{"compound": "CuCoS4", "space_group": "P21/c", "method": "r²SCAN", "site moments (Cu) [μB]": -0.11, "site moments (Co) [μB]": 0.78}
{"compound": "monoclinic Tl3MnCr2S6", "space_group": "C2/m", "method": "r²SCAN", "site moments (Mn) [μB]": 3.83, "site moments (Cr) [μB]": 2.83}
{"compound": "VCoNi6", "space_group": "Amm2", "method": "r²SCAN", "site moments (V) [μB]": -0.88, "site moments (Co) [μB]": 1.71}
{"compound": "rhombohedral K6NpO6", "space_group": "R-3", "method": "r²SCAN", "site moments (Np) [μB]": 1.06, "site moments (O) [μB]": -0.05}
{"compound": "monoclinic Ca2NpMoO6", "space_group": "P21/c", "method": "r2SCAN+U", "site moments (Np) [μB]": 1.98, "site moments (Mo) [μB]": 1.68}
{"compound": "Rb2(O2)Br2", "space_group": "P-3m1", "method": "r2SCAN+rVV10", "site moments (O) [μB]": 0.57}
{"compound": "Mn3RhS6", "space_group": "R-3", "method": "r²SCAN", "site moments (S) [μB]": 0.00}
{"compound": "tetragonal Rh4PdPt5", "space_group": "P4/mmm", "method": "r²SCAN", "site moments (Pd) [μB]": 0.32}
{"compound": "tetragonal CrPd14Bi", "space_group": "P4/mmm", "method": "r²SCAN", "site moments (Cr) [μB]": 3.42}
{"compound": "Hf6FeCo5", "space_group": "Immm", "method": "r²SCAN", "site moments (Fe) [μB]": 1.33}
{"compound": "CsBaMnO4", "space_group": "Pnma", "method": "r2SCAN+U", "site moments (Mn) [μB]": 1.54}
{"compound": "Cu2SbF8", "space_group": "C2/m", "method": "r2SCAN+U", "site moments (Cu) [μB]": 0.42}
{"compound": "cubic ScTiCo4", "space_group": "F-43m", "method": "r²SCAN", "site moments (Sc) [μB]": -0.36, "site moments (Ti) [μB]": -0.89, "site moments (Co) [μB]": 1.53}
{"compound": "tetragonal Sc4FePd3", "space_group": "P4/mmm", "method": "r²SCAN", "site moments (Fe) [μB]": 2.27}
{"compound": "Cs4ThNp3Se8", "space_group": "R-3m", "method": "r2SCAN+rVV10", "site moments (Th) [μB]": 0.11, "site moments (Np) [μB]": 3.80}
{"compound": "orthorhombic BaAuPuTe3", "space_group": "Cmcm", "method": "r2SCAN+rVV10", "site moments (Pu) [μB]": 4.97}
{"compound": "K6NbAs4", "space_group": "P63mc", "method": "r2SCAN+rVV10", "site moments (Nb) [μB]": -0.10}
{"compound": "rhombohedral Na3Ce3PaS8", "space_group": "R-3m", "method": "r2SCAN+rVV10", "site moments (Ce) [μB]": 1.00, "site moments (Pa) [μB]": 0.86}
{"compound": "rhombohedral RbNa2PuI6", "space_group": "R3", "method": "r2SCAN+U", "site moments (Pu) [μB]": 4.93}
{"compound": "monoclinic NiPd6Au2", "space_group": "C2/m", "method": "r²SCAN", "site moments (Ni) [μB]": 1.31}
{"compound": "tetragonal La5GeSi2", "space_group": "I4/mcm", "method": "r²SCAN", "site moments (Ge) [μB]": -0.05}
{"compound": "monoclinic NpAmO5", "space_group": "C2/c", "method": "r²SCAN", "site moments (Np) [μB]": -0.95, "site moments (Am) [μB]": 4.58}
{"compound": "triclinic LaMgCo", "space_group": "P-1", "method": "r²SCAN", "site moments (La) [μB]": -0.03, "site moments (Co) [μB]": 1.10}
{"compound": "Ir2FeAl", "space_group": "Fm-3m", "method": "r²SCAN", "site moments (Ir) [μB]": 0.57, "site moments (Fe) [μB]": 3.42}
{"compound": "trigonal Ta2NbSe4S2", "space_group": "P3m1", "method": "r2SCAN+rVV10", "site moments (Nb) [μB]": 0.41}
{"compound": "Ba4SnSbO", "space_group": "Cmcm", "method": "r2SCAN+rVV10", "site moments (Sn) [μB]": 0.38}
{"compound": "monoclinic Na2Mn2VTe6", "space_group": "C2/m", "method": "r2SCAN+rVV10", "site moments (Mn) [μB]": 3.89, "site moments (V) [μB]": 2.16}
{"compound": "monoclinic Ca2RuOsO6", "space_group": "P21/m", "method": "r²SCAN", "site moments (Ru) [μB]": 0.88, "site moments (Os) [μB]": 1.18}
{"compound": "tetragonal PtRhO4", "space_group": "I41md", "method": "r²SCAN", "site moments (Pt) [μB]": 0.07, "site moments (Rh) [μB]": 0.33}
{"compound": "monoclinic Tl3Sc2CrTe6", "space_group": "C2/m", "method": "r2SCAN+rVV10", "site moments (Cr) [μB]": 3.26}
{"compound": "trigonal Li2PuF6", "space_group": "P-31m", "method": "r²SCAN", "site moments (Pu) [μB]": 3.52}
{"compound": "tetragonal VNi12As3", "space_group": "P4/mmm", "method": "r²SCAN", "site moments (V) [μB]": 0.25}